Q: What does GGA-PBEsol give for Li₂FeN₂ (space group Ibam)?
A: The modulus of elasticity in shear is 59 GPa and the elastic modulus (E) is 148 GPa.

Q: What does r2SCAN meta-GGA give for Cd2Au2S3 (space group F222)?
A: The volume per atom is 24.5 Å^3/atom.

Task: estimate the r2SCAN+U result for Cr5O12 (space group R-3c).
Answer: D_calc 2.94 g/cm3 and energy relative to competing phases -5 meV/atom

Q: What does HSE06 hybrid DFT give for LiMnCrS3 (space group R3c)?
A: The calculated Eg is 1.04 eV.

Task: estimate the r2SCAN+U+rVV10 result for Fe₃(PO₄)(OH)₆·3H₂O (space group Cmc2₁).
Answer: energy gain ΔE of the lowest spin order identified, collinear or noncollinear, vs. the candidate's own order 11.7 meV per magnetic atom, energy lowering due to spin noncollinearity with the structure frozen 11.0 meV per magnetic atom, stabilisation energy of non-collinear magnetic order with respect to the lowest-energy collinear order 11.7 meV per magnetic atom, energy gain of noncoplanar order over the lowest coplanar or collinear state 0.0 meV per magnetic atom and ΔE = E(FM) − E(lowest order, noncollinear included) 101 meV per magnetic atom

Q: What does r2SCAN meta-GGA give for SrTaCu2As3 (space group C2/m)?
A: The E_form is -0.56 eV per atom.

Q: What does HSE06 hybrid DFT give for LiCoRuO₄ (space group Imma)?
A: The calculated Eg is 0.00 eV.

Q: What does r2SCAN+U give for Ba₂FeCrO₅ (space group P6₃/mmc)?
A: The E_form is -2.50 eV per atom.